Simulation summary

At the r2SCAN meta-GGA level, TaIrO4 (C2/m) (remark: doubtful) shows a hole conductivity effective mass (directional harmonic mean) of 0.653 m0.

At the DFT-LDA level, a neutral C interstitial defect in AuMgBa (P6̄m2) (24-atom cell) shows an electronic density of states near the Fermi level (within about 0.4 eV) of 0.617 states/eV per atom.

According to DFT (PBEsol), Al-site Mo in B2 nickel monoaluminide (1 in 16) has an electronic density of states near the Fermi level (within about 0.4 eV) of 0.555 states/eV per atom.

According to r2SCAN meta-GGA, In substituting for Bi in Ba3ScBi2O9 (P-3m1) (1 in 4) has an a of 5.954 angstrom, a c of 7.319 angstrom, an average distance from the impurity site to the 6 nearest atoms of 2.152 angstrom and a volume change per atom of -2.671 %.